{"formula": "tetragonal ZnMgK2F6", "sg": "P4/mmm, tetragonal", "xc": "HSE", "volume [A^3/atom]": 13.2}
{"formula": "LuPd2Bi", "sg": "Fm-3m", "xc": "r²SCAN", "formation energy [eV atom⁻¹]": -0.73}
{"formula": "LiFeO2", "sg": "P-421m", "xc": "r2SCAN+U", "computed min. direct gap [eV]": 1.98}
{"formula": "orthorhombic BiLi2K", "sg": "Pmmn, orthorhombic", "xc": "HSE", "formation energy [eV atom⁻¹]": -0.58}